Within r2SCAN meta-GGA, CdAg2 (space group Immm) (remark: doubtful: it includes the strain energy of another functional's geometry) is found to have a heat of formation of -0.05 eV per atom. a NiCoAs2(11-20) slab (space group P-3m1) (5.4 Å thin film) was studied in DFT (PBE), where its average nearest-neighbor distance equals 2.302 Å, its separation of the film's two opposite outermost atomic planes equals 3.667 Å and its minimum atomic pair distance r_min equals 2.255 Å. Mo3Se2S4 (space group P1) was studied in DFT-LDA, where its calculated energy band gap equals 0.72 eV. Within PBE0@PBE, neutral As_{P} in Al4SbPAs2 (space group Pm) (32 atoms per supercell) is found to have a calculated maximum gap around the Fermi energy of 2.153 eV and a calculated energy of the lowest unoccupied state relative to the highest occupied state of 2.153 eV. Within HSE06@PBE, a neutral Al vacancy in GaAlN2 (space group P3m1) (36-atom cell) is found to have a calculated maximum gap around the Fermi energy of 2.219 eV, a calculated energy of the lowest unoccupied state relative to the highest occupied state of 0.630 eV, a net μ_spin per cell of 3 Bohr magnetons and a maximum spin magnetic moment on a single atom of 0.236 Bohr magnetons. Within MACE-MPA-0 (machine-learned potential), Zn3Mg2O5 (space group R3m) is found to have a Voigt–Reuss–Hill shear modulus of 44.75 GPa, a polycrystalline Young's modulus (Hill) of 119.9 GPa, a C11 of 202.3 GPa, a C12 of 93.26 GPa, a C13 of 77.33 GPa and a C33 of 219.6 GPa. A sheet of Sn3S2Se4 (space group R3) (1 monolayer) was studied in r²SCAN+rVV10 (remark: doubtful), where its EA equals 5.29 eV. Within SevenNet-l3i5+D3(BJ) (machine-learned potential), neutral Ga_{Al} (site 1 of 2) in GaAl5N6 (space group P31m) (36 atoms per supercell, pure elements as reference) is found to have a formation energy of 1.90 eV. Within DFT (PBEsol), SiGe (space group C2/c) is found to have a density of states within about 0.2 eV of the Fermi energy of 0.162 states/eV per atom. Neutral C_{i} in BiY2O2 (space group I4/mmm) ((001) biaxial strain ε = -0.75% (indexed on the ordered crystal's axes), 25 atoms per cell) was studied in DFT (PBE), where its density of states within about 0.4 eV of the Fermi energy equals 0.233 states/eV per atom. an AlLiF4(110) slab (space group P-43m) (8.8 Å thin film) was studied in DFT (PBEsol), where its calculated energy band gap equals 6.61 eV. a PbAu2Ca2(100) slab (space group P4/mbm) (4.0 Å thin film) was studied in r2SCAN meta-GGA (remark: doubtful), where its density of states within about 0.2 eV of the Fermi energy equals 0.503 states/eV per atom. A sheet of BP (space group P63/mmc) (2 layers) was studied in DFT-LDA, where its energy of cleavage equals 0.18 J/m^2. Within DFT (PBEsol), neutral Va_{Cu} (next to 12 Cu) in Cu3Ge (space group P-6m2) (36-atom supercell, Cu-rich conditions) (remark: doubtful) is found to have a formation energy of 1.35 eV. Within r2SCAN meta-GGA, a SiGe5C6(10-10) slab (space group P31m) (14.3 Å thin film) is found to have a calculated energy band gap of 0.38 eV. a ZrGeTe4(110) slab (space group Cmc21) (11.5 Å thin film) was studied in DFT (PBE), where its average nearest-neighbor distance equals 2.751 Å, its separation of the film's two opposite outermost atomic planes equals 11.46 Å and its minimum atomic pair distance r_min equals 2.588 Å. The (100) surface of TiNiSi2 (space group Pmn21) (7.6 Å film) was studied in DFT (PBEsol), where its E_vac − EF equals 4.35 eV. Within PBE0, Sb substituting for Ru in KLaRu2O6 (space group Amm2) (1 in 6) is found to have a calculated maximum gap around the Fermi energy of 1.278 eV, a calculated energy of the lowest unoccupied state relative to the highest occupied state of 1.278 eV and a maximum spin magnetic moment on a single atom of 1.000 Bohr magnetons. Y4Ta2Nb2O15N (space group P1) was studied in PBE0, where its calculated energy of the lowest unoccupied state relative to the highest occupied state equals 3.109 eV and its maximum spin magnetic moment on a single atom equals 0.581 Bohr magnetons. Within DFT-LDA, neutral Va_{In} (site 1 of 4) in GaAlIn4N6 (space group Cm) (36 atoms per supercell) is found to have a net μ_spin per cell of 2.995 Bohr magnetons and a maximum spin magnetic moment on a single atom of 0.710 Bohr magnetons. Within r2SCAN meta-GGA, GaAl5NP2As3 (space group Cm) is found to have a calculated maximum gap around the Fermi energy of 0.426 eV and a calculated energy of the lowest unoccupied state relative to the highest occupied state of 0.426 eV. Within r2SCAN meta-GGA, a Mo5As4(110) slab (space group I4/m) (6.8 Å thin film) is found to have an E_vac − EF of 4.22 eV. Within PBE+D3(BJ), Sb_{Sn} in Sn2TaSe6 (space group P-3m1) (1 out of 8) is found to have a density of states within about 0.4 eV of the Fermi energy of 0.299 states/eV per atom. Within DFT (PBE), B substituting for C in Si2CGe (space group P-4m2) (12.5% B) is found to have a density of states within about 0.4 eV of the Fermi energy of 0.183 states/eV per atom. The (10-10) surface of NiCu2Al3 (space group P-3m1) (3.6 Å film) was studied in DFT (PBEsol), where its E_vac − EF equals 4.14 eV. Within DFT (PBE), Al2CTe (space group R3m) (remark: without LO-TO splitting) is found to have a highest optical phonon frequency at Γ of 674 cm⁻¹. AlGaO3 (space group R3c) was studied in DFT (PBEsol), where its volume per atom equals 9.1 Å³ per atom. Within DFT (PBE), CuAg3I4 (space group P-43m) is found to have an average electron effective mass of 0.17 m0. ZrSnS2Se2 (space group P2/m) was studied in PBE+D3(BJ) (remark: without LO-TO splitting), where its highest optical phonon frequency at Γ equals 302 cm⁻¹. Within DFT (PBE), HfTaZr2Nb4W4 (space group Pmm2) is found to have a density of states within about 0.4 eV of the Fermi energy of 0.712 states/eV per atom. Within DFT (PBE), Al2Mg5 (space group C2/m) is found to have a heat of formation of 0.01 eV per atom. CdS (space group P63mc) was studied in DFT (PBE), where its calculated maximum gap around the Fermi energy equals 1.058 eV and its calculated energy of the lowest unoccupied state relative to the highest occupied state equals 1.058 eV. Experimentally, CdS (phase not stated) has a band gap of 2.42 eV (direct, bulk).